Calculated properties

Formula & Case & Theory & Remark & Electron Schottky barrier height shift, doped minus undoped [eV] \\
\hline
Si→S substitution at the NiSi(212)/Si(001) junction interface & 1.69 x 10^14 cm^-2 & r²SCAN & a lone dopant may differ; an idealized interface; this method failed its lab check & -0.25 \\
Ge→Sn substitution at the NiGe(212)/Ge(001) junction interface & 0.78 x 10^14 cm^-2 & r²SCAN & the Fermi level reaches a band edge; an idealized interface; this method failed its lab check & -0.01 \\
C in place of Ge at the interface of NiGe(101) on Ge(111) & 0.9×10¹⁴ per cm² & r²SCAN & another sort of site lies lower; the Fermi level reaches a band edge; an idealized interface; this method failed its lab check & 0.06 \\
Si→As substitution at the Ti5Si3(0001)/Si(111) junction interface & 1.95 x 10^14 cm^-2 & r²SCAN & another sort of site lies lower; an idealized interface; this method failed its lab check & -0.02 \\
As substituting for Si at the CoSi2(001)/Si(001) interface with a half monolayer of Co & 1.69 x 10^14 cm^-2 & HSE06 & a nearly equal site gives another shift; an idealized interface; the same calculation in r2SCAN failed its lab check & -0.31 \\
CoSi2(111) contact to Si(111) in the type-A epitaxial orientation, with carbon substituted for silicon at the interface & 1.95 x 10^14 cm^-2 & r²SCAN & another sort of site lies lower; a lone dopant may differ; an idealized interface; this method failed its lab check & -0.01 \\
Si→Ge substitution at the NiSi(212)/Si(001) junction interface & 1.69 x 10^14 cm^-2 & r²SCAN & an idealized interface; this method failed its lab check & -0.01 \\
Ni substituting for Co at the sevenfold-coordinated CoSi2(001)/Si(001) interface & 0.84 x 10^14 cm^-2 & r²SCAN & an idealized interface; this method failed its lab check & -0.02 \\
Sb substituting for Si at the C49-TiSi2(131)/Si(111) interface & 0.65 x 10^14 cm^-2 & r²SCAN & an idealized interface; this method failed its lab check & -0.07 \\
Si-for-Ga/In substitution at the TiN(001)/In0.5Ga0.5As(001) heterointerface & 0.72 x 10^14 cm^-2 & r²SCAN & a nearly equal site gives another shift; the Fermi level reaches a band edge; an idealized interface; this method failed its lab check on Si and Ge & -0.37 \\
Si→B substitution at the WSi2(110)/Si(001) junction interface & 0.56 x 10^14 cm^-2 & r²SCAN & an idealized interface; this method failed its lab check & -0.02 \\
NiSi2(111) contact to Si(111) in the type-A epitaxial orientation, with boron substituted for silicon at the interface & 0.49 x 10^14 cm^-2 & r²SCAN & the Fermi level reaches a band edge; an idealized interface; this method failed its lab check & 0.16 \\
Se in place of Si at the interface of TiSi(001) on Si(111) & 0.49×10¹⁴ per cm² & r²SCAN & an idealized interface; this method failed its lab check & -0.04 \\
La in place of Co at the interface of CoSi2(001) on Si(001), sevenfold & 1.69×10¹⁴ per cm² & HSE06 & another sort of site lies lower; an idealized interface; the same calculation in r2SCAN failed its lab check & -0.49 \\
Si→In substitution at the TiSi(001)/Si(111) junction interface & 1.95 x 10^14 cm^-2 & r²SCAN & a nearly equal site gives another shift; an idealized interface; this method failed its lab check & 0.29 \\
Si→B substitution at the TaSi2(10-10)/Si(001) junction interface & 1.12 x 10^14 cm^-2 & r²SCAN & a nearly equal site gives another shift; an idealized interface; this method failed its lab check & 0.21 \\